{"formula": "bare p(2×2) buckled-dimer (100) surface of silicon modified by adding 6.8 HBr per square nanometer", "case": "recoil ejection of SiBr3(SiH) from the surface, kick along the outward normal to the group SiBr3(SiH) as a whole, which has 2 Si-Si bonds to the surface and whose Si lies 3.10 Å below the highest atom, 1.18 nm² cell at 0 K", "xc": "DFT (r2SCAN)", "remark": "this method missed its lab check on differences between elements' cohesive energies", "frozen-atom removal energy (to take neutral SiBr3(SiH) far away with every atom frozen) [eV]": 4.46}
{"formula": "missing O atom with N added, near the boundary of amorphous Al2O3 on amorphous InGaZnO4", "case": "0.6 Å into the amorphous Al2O3 from interface 1", "xc": "hybrid DFT (HSE06)", "remark": "one site in one model; the passivant doesn't stay bonded at the defect; includes a wider rearrangement of the stack; its depth differs with its charge; this method missed its lab check", "transition level above valence band of amorphous InGaZnO4 (+4/-1) [eV]": 1.94}
{"formula": "reaction C2* → 2 C* on Si-terminated HfSi(210) (axes b < c < a)", "xc": "harmonic transition-state theory on r2SCAN+rVV10//rev-vdW-DF2", "remark": "the same calculation in rev-vdW-DF2 missed its lab check on barriers; the surface itself rearranges; the saddle has no imaginary mode on a rigid slab", "log10 of the backward rate constant in s⁻¹ (300 °C, per site at unit coverages)": 6.1}
{"formula": "hydroxylated m-HfO2(-111) surface with terminal OH, bridging OH and H2O coverages of 2.3, 2.3 and 2.3 nm⁻²", "case": "surface Hf atom (bonded to 6 O, and to O of the adsorbate; 2.0 Å below the adsorbate-free surface's top heavy atom) beside intact adsorbed H2O, coverage 0.76 per nm²", "xc": "r2SCAN ΔSCF on r2SCAN+rVV10 geometries", "remark": "its lab check passed, but had no case like this; its calibration, in a metal, may not carry over; less sure for a transition metal in a compound", "core-level Hf 4f7/2 binding energy (from the vacuum level of the adsorbate-free surface, calibrated to one measured line) [eV]": 21.12}
{"formula": "low quartz SiO2(10-10) with 7.6 vicinal hydroxyls per nm²", "case": "C atom (in C2H6In; bonded to 3 H and In; one of 2 alike) of the adsorbed product of the step O-H* + InMe3 → O-InMe2* + CH4, coverage 0.76 per nm²", "xc": "r2SCAN ΔSCF on r2SCAN+rVV10 geometries", "remark": "its lab check passed, but had no case like this; the product may have lower forms", "core-level C 1s binding energy (from the vacuum level of the adsorbate-free surface, calibrated to one measured line) [eV]": 289.37}
{"formula": "a regular Si-O bond near the interface of SiO2 on Si(001)", "case": "0.5 Å into the Si from interface 1, total charge 0, reaction: Si-O + H2O → Si-OH + H-O", "xc": "HISS", "remark": "one path at one site in one model; not checked against measurements", "energy of the initial state relative to the neutral site alone and H2O in the gas [eV]": -0.12, "energy of the transition state relative to the neutral site alone and H2O in the gas [eV]": 1.54, "energy of the final state relative to the neutral site alone and H2O in the gas [eV]": 0.73}
{"formula": "reaction NbH3Cp2(g) + 2 SiHCl3(g) + 3/2 H2(g) → NbSi2(s) + 2 CpH(g) + 6 HCl(g)", "xc": "ωB97M-V with measured sublimation enthalpies and rev-vdW-DF2's formation energy of the solid", "remark": "this method missed its lab check", "reaction enthalpy at 298 K [eV]": 3.71}
{"formula": "Nb4N3", "sg": "I4/mmm", "case": "Pt in solid solution, rich limits set by the pure elements or spontaneous vacancies, ignoring other compounds", "xc": "PBEsol on r2SCAN geometries", "remark": "not checked against measurements", "equilibrium activation energy of diffusion as an interstitial, from its most stable site (Nb-rich) [eV]": 4.19, "equilibrium activation energy of diffusion as an interstitial, from its most stable site (N-rich) [eV]": 6.23}
{"formula": "amorphous gallium zinc oxide with an atomic Ga:Zn ratio of 2:1", "case": "O atom (bonded to 2 Ga and 1 Zn at 1.81 to 2.02 Å), defect-free, quenched sample 3", "xc": "HSE06 on r2SCAN geometries", "remark": "such values missed their lab check; a learned potential made the glass", "quadrupole coupling C_Q of ¹⁷O [MHz]": 5.35}
{"formula": "H-covered AlN(000-1)", "case": "reaction GaCl3(g) + H* → GaCl2* + HCl(g) (exchange with a surface group; the molecule's Cl atom bonds to the surface group's H atom, and the rest of the molecule stays on the surface) at a surface N atom, H on three top atoms in four, 1.00 nm² cell", "xc": "r2SCAN+rVV10", "remark": "not checked against measurements", "reaction energy (from the separated reactants to the separated products) [eV]": -0.29}
{"formula": "subsurface O_i below the stepped Rh(211) surface", "case": "the most weakly bound atom of an adsorbed layer of 9.9 O atoms/nm² (7 per cell), with the others left on the surface, most stable site up to 2.15 Å deep", "xc": "rev-vdW-DF2", "remark": "this method missed its lab check on pure metals; metastable, as a structure with another adatom moved lies lower", "energy relative to O on the surface [eV]": 1.34}
{"formula": "amorphous InGaZnO_x (In/Ga/Zn molar ratio 4/1/1)", "case": "O atom (bonded to 4 In; 3.85 Å from the defect) at interstitial H (charge +1; as a hydroxyl; nearest metals Zn at 2.5 Å, In at 2.6 Å, In at 2.6 Å, In at 3.3 Å and Zn at 3.4 Å)", "xc": "HSE06 on r2SCAN geometries", "remark": "such values missed their lab check; a learned potential made the glass", "quadrupole coupling C_Q of ¹⁷O [MHz]": -3.24}